Computed values

DFT (r2SCAN) run on As1 P5 Ru6 Ti6 (P6̄2m, #189) finished: modulus of rigidity (G) = 105 GPa, Young's modulus (Y) = 273 GPa
r²SCAN+U+rVV10 run on Cl6 Ti1 W1 (P3̄1m, #162) finished: modulus of rigidity (G) = 8 GPa, Young's modulus (Y) = 20 GPa
r²SCAN+rVV10 run on Ge4 Nd1 O12 Sr3 (P4/mmm, #123) finished: modulus of rigidity (G) = 117 GPa, Young's modulus (Y) = 289 GPa
DFT (PBEsol) run on Mo1 Nb2 Se1 (P4/nmm, #129) finished: modulus of rigidity (G) = 54 GPa, Young's modulus (Y) = 136 GPa
r²SCAN+rVV10 run on As1 Nb1 P3 Si2 (R3m, #160) finished: modulus of rigidity (G) = 36 GPa, Young's modulus (Y) = 87 GPa
r²SCAN+rVV10 run on Be1 Li1 Sb1 (F4̄3m, #216) finished: modulus of rigidity (G) = 56 GPa, Young's modulus (Y) = 128 GPa
r²SCAN+rVV10 run on As1 B1 Ga2 S2 (P3m1, #156) finished: modulus of rigidity (G) = 34 GPa, Young's modulus (Y) = 83 GPa
DFT (r2SCAN) run on O6 Rb1 Sb1 Te1 (Imma, #74) finished: modulus of rigidity (G) = 89 GPa, Young's modulus (Y) = 216 GPa
DFT (r2SCAN) run on Mg2Si5N8 (Cc) finished: modulus of rigidity (G) = 112 GPa, Young's modulus (Y) = 274 GPa
DFT (r2SCAN) run on Ga1 Ge4 Os2 Re1 (Pnn2, #34) finished: modulus of rigidity (G) = 105 GPa, Young's modulus (Y) = 268 GPa
r²SCAN+U run on Mg2 Ni3 O8 (P6₃mc, #186) finished: modulus of rigidity (G) = 68 GPa, Young's modulus (Y) = 178 GPa
DFT (r2SCAN) run on Ce1 Hf7 O16 (P2, #3) finished: modulus of rigidity (G) = 69 GPa, Young's modulus (Y) = 182 GPa